First-principles data

Mg3Zn3Mn2Mo7ON14 (No. 156); DFT-r2SCAN; energy of the lowest non-ferromagnetic order relative to the ferromagnetic state: -198 meV per magnetic atom
NaMnSe2 (No. 166); DFT-r2SCAN; energy of the lowest non-ferromagnetic order relative to the ferromagnetic state: 11 meV per magnetic atom
Mn3Ni2Cu (No. 164); DFT-r2SCAN; energy of the lowest non-ferromagnetic order relative to the ferromagnetic state: 17 meV per magnetic atom
NiTiGe2O7 (No. 1); r²SCAN+U; energy of the lowest non-ferromagnetic order relative to the ferromagnetic state: -0.6 meV per magnetic atom
LiNiSbO4 (No. 26); r²SCAN+U; energy of the lowest non-ferromagnetic order relative to the ferromagnetic state: -2.1 meV per magnetic atom
NaCa3Gd4Ti3Ta4NbO28 (P2/m); DFT-r2SCAN; energy of the lowest non-ferromagnetic order relative to the ferromagnetic state: -2 meV per magnetic atom
KFeS2 (P21/c); DFT-r2SCAN; energy of the lowest non-ferromagnetic order relative to the ferromagnetic state: -564 meV per magnetic atom
Mn2Ru6N (No. 164); DFT-r2SCAN; energy of the lowest non-ferromagnetic order relative to the ferromagnetic state: -171 meV per magnetic atom